DFT-r2SCAN predicts that a defect pair of O-site C and a H interstitial defect in monoclinic hafnium dioxide (P21/c, No. 14) (charge +1, at a 3-fold site of O, C1 symmetry, local vibrational mode: the highest of 3, mainly a stretch of C-H) has a Δω_harm (H→D at the defect) of -841.5 cm-1, a H/D wavenumber ratio in the harmonic approximation on deuteration of the defect of 1.366 and a harmonic isotopic shift Δν relative to ¹²C on ¹³C labeling of the defect's C atom of -8.4 cm-1.